Q: What does HSE give for ScAgS2O8 in C2/m?
A: The reflectance at 589 nm is 5.955 %, the refractive index at 589 nm is 1.646, the extinction coefficient at 589 nm is 0.000, the refractive index at 193 nm is 1.961 and the extinction coefficient at 193 nm is 0.105.